DFT results

Compound	Space group	Case	Method	Remark	Result
TiTaCo2	No. 123	neutral missing Ta atom, 32-atom supercell	r2SCAN meta-GGA	-	average outward breathing displacement of the defect's nearest neighbours -0.054 angstrom; max. displacement of host atoms 0.210 angstrom
CaScSb	P4/nmm	neutral Sc vacancy, 24-atom cell	r2SCAN meta-GGA	-	average outward breathing displacement of the defect's nearest neighbours -0.108 angstrom; max. displacement of host atoms 0.264 angstrom
La2Sb	I4/mmm	(100) surface, 4.6 Å film	r2SCAN meta-GGA	-	density of electronic states g(E) within roughly 0.2 eV on either side of the Fermi level 1.766 states/eV per atom
RbCuFCl2	No. 140	(100)-oriented surface, 7.3 Å thick	r2SCAN+D4	-	surface formation energy 0.31 J m⁻²
SrH12O6Cl2	P321	Se substituting for Cl, 1 in 4	HSE06 hybrid DFT	-	lattice parameter a 8.097 angstrom; lattice parameter c 4.185 angstrom; ⟨d_NN⟩ (dopant site, 6-fold coordination) 2.374 angstrom; volume change per atom 2.476 %
Bi3TeSe3	No. 11	Pb substituting for Bi (next to 4 Se and 2 Te), 1/12 substitution	DFT-LDA	-	density of electronic states g(E) within roughly 0.4 eV on either side of the Fermi level 0.294 states/eV per atom
In7GaSe5S3	P3m1	Al substituting for In (site 1 of 7), 4.76% Al	r2SCAN+D3(BJ)	-	lattice parameter a 3.913 angstrom; lattice parameter c 33.25 angstrom; ⟨d_NN⟩ (dopant site, 4-fold coordination) 2.405 angstrom; volume change per atom -0.805 %
Sr2CaPd3Sb4	No. 21	In substituting for Pd (8-fold site), 1/9 substitution	r2SCAN meta-GGA	-	density of electronic states g(E) within roughly 0.4 eV on either side of the Fermi level 0.360 states/eV per atom
Nb4AuSiC2	No. 187	-	GGA-PBEsol	-	density of electronic states g(E) within roughly 0.4 eV on either side of the Fermi level 0.499 states/eV per atom
Ti2TaAl3	Cmmm	(010) surface, 11.9 Å film	GGA-PBEsol	-	electron work function 4.00 eV
Ti2NbAl9	No. 139	vanadium substituting for Ti, 1/8 substitution	TM	doubtful: it includes the strain energy of another functional's geometry	substitutional energy 0.49 eV
BeSiSb2	No. 122	-	Hartree-Fock	-	calculated maximum bandgap in the neighbourhood of the Fermi energy 5.662 eV; calculated gap between the highest occupied and lowest unoccupied levels 5.662 eV
Mo3Ir	Pm-3n	Pd substituting for Mo, 1 in 24	HSE06 hybrid DFT	doubtful: the cells may differ in a second way, such as a distortion that only some of them made, so their differences needn't come from the stated change	density of electronic states g(E) within roughly 0.4 eV on either side of the Fermi level 0.663 states/eV per atom
Pd3CuO6	No. 146	neutral missing Cu atom, 40-atom cell, μ_i = μ_i(pure element)	r2SCAN meta-GGA	-	E_f 1.53 eV
Sc5SiSe2S2	No. 12	-	GGA-PBEsol	-	density of electronic states g(E) within roughly 0.4 eV on either side of the Fermi level 0.433 states/eV per atom; G_H 56.68 GPa; modulus of elasticity (Hill average) 141.6 GPa; highest phonon frequency at q = 0 for the cell used in the calculation 377.1 1/cm; E_mix (ref. Sc5SiSe4 and Sc5SiS4, both I4/m) 9.181 meV per atom; Poisson's ratio (Hill) 0.249
ScCu9Ga2	R-3m	-	r2SCAN meta-GGA	-	density of electronic states g(E) within roughly 0.4 eV on either side of the Fermi level 0.460 states/eV per atom
VPd	-	(001)-oriented film, roughly 12 angstroms thick	HSE03	-	calculated band gap E_g 0.00 eV
AlCl3	No. 148	neutral missing Cl atom, 32-atom cell, Al-rich growth conditions	HSE06+D3(BJ)	doubtful: it includes the strain energy of another functional's geometry	E_f 2.09 eV
NbSn2S6	No. 148	freestanding sheet, 2-layer	HSE06+D3(BJ)	doubtful: the cells may differ in a second way, such as a distortion that only some of them made, so their differences needn't come from the stated change	electron work function 5.98 eV
Zr6NO	No. 163	P substituting for O, 1/4 substitution	DFT-LDA	doubtful: it includes the strain energy of another functional's geometry	substitutional energy 4.21 eV
HfTiN2	No. 166	(11-20)-oriented surface, 9.3 Å thick	r2SCAN meta-GGA	-	average nearest-neighbour interatomic distance 2.097 angstrom; slab thickness between the outermost nuclei 7.663 angstrom; closest atom–atom distance 2.021 angstrom
SrAu2Zn2	No. 129	(100)-oriented surface, 9.0 Å thick	PET-OMat-S (machine-learned potential)	-	surface formation energy 0.61 J m⁻²
Cd3Zn2Se2Te3	No. 160	(11-20)-oriented surface, 4.4 Å thick	HISS	-	calculated minimum vertical band gap 3.144 eV
L12 TaCo3	No. 221	Mo substituting for Ta, 1/8 substitution	HSE06 hybrid DFT	-	density of electronic states g(E) within roughly 0.4 eV on either side of the Fermi level 0.433 states/eV per atom
PdPtGe	No. 186	Al substituting for Ge, 1/12 substitution	r2SCAN+D3(BJ)	doubtful: it includes the strain energy of another functional's geometry	substitutional energy -0.99 eV
Sr2NiCu	-	(10-10) film, about 7 Å thick (on the ordered crystal's own axes), with Ag for the outermost Cu	HSE06 hybrid DFT	-	electron work function 2.76 eV
Rh2Si	No. 62	(100)-oriented surface, 5.4 Å thick	HSE06 hybrid DFT	-	electron work function 4.36 eV
BaHAt	No. 129	neutral missing Ba atom, 24-atom cell, μ_i = μ_i(pure element)	GGA-PBEsol	-	E_f 6.34 eV
LiBaInCl6	P312	neutral Cl interstitial, 27-atom cell	SCAN+rVV10	-	cell spin magnetic moment 1 Bohr magnetons; highest spin moment of any atom 0.475 Bohr magnetons
V6CrRu5	No. 71	-	PET-OMat-S (machine-learned potential)	-	cell volume per atom 13.3 A^3/atom
B2 YbZn	No. 221	Al substituting for Zn, 1/16 substitution	PET-OMat-S (machine-learned potential)	-	substitutional energy -0.12 eV
ZrCuGe	No. 62	(001)-oriented surface, 14.6 Å thick	GGA-PBEsol	-	electron work function 3.54 eV